DFT results

According to DFT (r2SCAN), LaNi2GaGe [P4/nmm] (no spin) has a formation energy of -0.7 eV/atom. At the DFT (r2SCAN) level, a cubic PbTiO3(211) slab [Pm-3m] shows a γ_surf of 0.8 J m⁻². At the DFT (r2SCAN) level, La2Co3 [Cmce] shows a crystallographic density Dx of 7.56 g/cc, a formation energy with respect to competing phases of 37 meV/atom, an atomisation energy per atom of 4.43 eV/atom and a total DOS at the Fermi energy of 0.69 per eV per atom. According to AFQMC on cohesion (with the RPA's size correction), wurtsalt ZnZrN2 has an atomisation energy per atom calculated with AFQMC of 5.44 eV/atom and a relative correlation contribution to the cohesive energy of 44 %. At the DFT (r2SCAN) level, V2Ru3In [P-3m1] shows a calculated energy band gap of 0.0 eV. At the AFQMC on cohesion (against r²SCAN) level, GaSiO3 [P1] shows an AFQMC correction to E_coh of 0.01 eV/atom. According to DFT (r2SCAN), Ti2NbB4 [Imm2] has a crystallographic density Dx of 5.54 g/cc, a formation energy with respect to competing phases of 0 meV/atom, an atomisation energy per atom of 6.78 eV/atom and a total DOS at the Fermi energy of 0.26 per eV per atom. According to DFT (r2SCAN), Ni2Zn11 [I-43m] has a calculated energy band gap of 0.0 eV.